Within HSE, HfGe₃O₈ (space group P1̄, #2) (P1̄ ordering, 41% unlike pairs) is found to have a calculated band gap of 4.58 eV.
Within GGA-PBEsol, CaEu₂Al₆Ge₆ (space group P3̄1m, #162) ((0001) plane strained biaxially by -3%) is found to have a strain normal to the (0001) plane of 2.157 %.
Within SOGGA11, Cs₄F₃Br (space group Pmmm, #47) is found to have a mean electron mass of 0.56 electron masses.
Hf2Al (space group I4/mmm) was studied in r²SCAN, where its volume equals 20.1 Å³ per atom.